Calculated properties

Formula & Symmetry & Functional & Remark & Result \\
\hline
Mo0.75W0.25S2 on PtSTe & - & HSE06 with r²SCAN's spin-orbit shift & - & calculated lower sheet's gap 1.23 eV; calculated upper sheet's gap 2.06 eV \\
hexagonal Pd$_{2}$Si & - & r2SCAN meta-GGA & - & shear modulus 53 GPa; Young's modulus 146 GPa \\
Pnma BaCu$_{2}$Se$_{2}$(001) on a R-3c Al$_{2}$O$_{3}$(0001) substrate & - & r²SCAN+rVV10 & - & work of separation 1.21 J/m²; shortest distance across 2.38 Å; interface dipole -1.45 eV \\
Fm-3m Ag(111) on a P-3m1 CaMg$_{2}$As$_{2}$(0001) substrate, coincidence cell 2 & - & r²SCAN+rVV10 & this method failed a lab check: work of separation & work of separation 1.13 J/m² \\
In$_{0.875}$Ga$_{0.125}$As/Al$_{0.625}$Ga$_{0.375}$Sb heterojunction, pseudomorphic on InP$_{0.6875}$Sb$_{0.3125}$(001) & - & HSE06 + spin-orbit coupling & - & electron barrier from the first layer into the second 1.37 eV; hole barrier from the first layer into the second -0.345 eV; calculated first layer's gap 0.256 eV; calculated second layer's gap 1.28 eV \\
F-43m Li$_{2}$AgSb(110)/Pm-3m BaSnO$_{3}$(110) heterojunction, coincidence cell 2 & - & r²SCAN+rVV10 with HSE06 band edges & - & valence offset (film less substrate) 3.41 eV; conduction offset (film less substrate) 1.49 eV \\
Fm-3m ThN(100) on a F-43m AlP(100) substrate & - & r²SCAN+rVV10 & this method failed a lab check: work of separation & work of separation 2.02 J/m² \\
Bi(0001) on top of Li$_{2}$SiO$_{3}$(100) & - & r²SCAN+rVV10 & this method failed a lab check: a work of adhesion's change between two substrates & work of separation 0.220 J/m²; work of adhesion (at most twice the metal's surface energy) 0.224 J/m²; contact angle 106 degrees \\
Im-3m Ta(110) on I4mm BaSrTi2O6(100) [perovskite (110)] & - & r²SCAN+rVV10 & this method failed a lab check: work of separation & work of separation 2.32 J/m² \\
VN(100) contact to monolayer PdSe$_{2}$ & - & r²SCAN+rVV10 & - & unrelaxed work of separation 1.00 J/m²; spacing 2.50 Å; work function of the contact 3.78 eV; change of vacuum level on adding the sheet 0.580 eV \\
Ta(110) on top of NaF(110) & - & r²SCAN+rVV10 with HSE06 band edges & - & electron barrier 1.89 eV \\
Fm-3m Ag(110) on I-42d MgSiAs2(101) & - & r²SCAN+rVV10 & this method failed a lab check: work of separation & work of separation 1.28 J/m² \\
WTeS on MoTeS & - & r²SCAN+rVV10 with HSE06 band edges & - & electron barrier from the lower sheet into the upper 0.321 eV \\
Ibam SiSe2(010) on F-43m ZnSe(110) & - & r²SCAN+rVV10 & - & work of separation 0.151 J/m²; shortest distance across 3.52 Å; interface dipole -0.135 eV \\
Fm-3m Al(100) on a C2/c Ta$_{2}$O$_{5}$(110) substrate, coincidence cell 3 & - & r²SCAN+rVV10 & - & shortest distance across 1.78 Å; interface dipole 0.853 eV \\
P-3m1 Nd$_{2}$O$_{2}$Se(01-11)/Pmn2$_{1}$ Cu$_{2}$MgSiS$_{4}$(010) heterojunction & - & r²SCAN+rVV10 with HSE06 band edges & 4f levels left out & valence offset (film less substrate) 0.136 eV; conduction offset (film less substrate) 0.0110 eV \\
Cmcm FeAl$_{6}$(100) on a Pm-3m Na$_{3}$OCl(110) substrate & - & r²SCAN+rVV10 & this method failed a lab check: work of separation & work of separation 1.57 J/m² \\
In$_{0.625}$Ga$_{0.375}$As/InAs heterojunction, pseudomorphic on In$_{0.625}$Al$_{0.375}$As(001) & - & HSE06 + spin-orbit coupling & - & electron barrier from the first layer into the second -0.0871 eV; hole barrier from the first layer into the second -0.108 eV; calculated first layer's gap 0.514 eV; calculated second layer's gap 0.319 eV \\
NaNi$_{4}$Zn$_{8}$ & #139 & r2SCAN meta-GGA & - & mass that the first step takes up as Mg 12.5 % \\
P6$_{3}$/mmc MoTe$_{2}$(0001)/R-3m RbPrSe$_{2}$(10-14) heterojunction & - & r²SCAN+rVV10 with HSE06 band edges & 4f levels left out & valence offset (film less substrate) 0.0429 eV; conduction offset (film less substrate) -1.26 eV \\
monolayer HfSe2 on Ti2CCl2 & - & r²SCAN+rVV10 & - & unrelaxed work of separation 0.240 J/m²; spacing 3.39 Å; work function of the contact 4.63 eV; change of vacuum level on adding the sheet 0.387 eV \\
trirutile Ta$_{2}$VO$_{6}$ & - & r2SCAN meta-GGA & - & density 8.15 g/cm³; energy above competing phases -46 meV/atom; cohesive energy 7.15 eV/atom \\
Pbcn CaB$_{2}$O$_{4}$(001)/P-4m2 AlInAs$_{2}$(100) [zincblende (110)] heterojunction & - & r²SCAN+rVV10 with HSE06 band edges & - & valence offset (film less substrate) -3.07 eV; conduction offset (film less substrate) 2.76 eV \\
I4/mmm MoSi2(101) on Fd-3m La2Hf2O7(110), fit 2 & - & r²SCAN+rVV10 & - & shortest distance across 1.68 Å; interface dipole 1.98 eV \\
Fm-3m Ag(100) on a R-3m NaTlO$_{2}$(10-14) substrate & - & r²SCAN+rVV10 & this method failed a lab check: work of separation & work of separation 0.959 J/m² \\
Pm-3m SrMnO3(100) on Cmcm Gd3NbO7(010) & - & r²SCAN+rVV10 & - & work of separation 1.76 J/m²; shortest distance across 1.73 Å; interface dipole 0.528 eV \\
I4/mcm TiSb$_{2}$(101) on a P6$_{3}$/mmc Co(0001) substrate & - & r²SCAN+rVV10 & - & work of separation 2.74 J/m²; shortest distance across 2.38 Å; contact potential -0.687 eV \\
calcium in platinum at 500 K & - & r2SCAN meta-GGA & - & segregation energy at the deepest site -1.67 eV; volume added per dissolved atom 5.39 Å³ \\
Ge$_{0.875}$Sn$_{0.125}$/Ge$_{0.9375}$Sn$_{0.0625}$ heterojunction, pseudomorphic on Ge(001) & - & HSE06 + spin-orbit coupling & - & electron barrier from the first layer into the second 0.0355 eV; hole barrier from the first layer into the second 0.127 eV; calculated second layer's gap 0.546 eV \\
cubic VFeSb & - & r2SCAN meta-GGA & - & shear modulus 44 GPa; Young's modulus 108 GPa \\
Y(0001) contact to monolayer WS$_{2}$ & - & r²SCAN+rVV10 & - & unrelaxed work of separation 1.59 J/m²; spacing 2.36 Å; work function of the contact 3.34 eV; change of vacuum level on adding the sheet 1.03 eV \\
monoclinic double perovskite Sr$_{2}$CaMoO$_{6}$ & - & r2SCAN meta-GGA & - & work of adhesion to Pd(001) by r2SCAN 1.05 J/m²; wetting ratio with Pd(001) by r2SCAN 0.30 \\